Formula & Method & Distance to the nearest Au atom (at the easiest hop's saddle) [Å] & Height above the clean surface's outermost atom (at the easiest hop's saddle) [Å] & Bader charge (at the easiest hop's saddle) [e] & Magnitude of its Hirshfeld spin moment (at the easiest hop's saddle) [μB] \\
\hline
single Cl adatom on the Au(100) surface & r2SCAN+rVV10 & 2.49 & 1.84 & -0.46 & 0.00 \\